DFT results

the RuPt (11-20) surface (space group R-3m) (6.8 Å film) was studied in MS-PBEl, where its work function Φ equals 4.82 eV. Within HISS, a neutral I vacancy defect (site 1 of 2) in Sc7NiI12 (space group R-3) (40-atom cell) (remark: doubtful) is found to have a theoretical max. energy gap near EF of 0.924 eV and a theoretical HOMO-LUMO energy gap ΔEHL of 0.924 eV.